Computed values

r2SCAN+rVV10 run on NiMnTeS [R3m] finished: largest sphere-integrated spin magnetic moment = 3.94 μ_B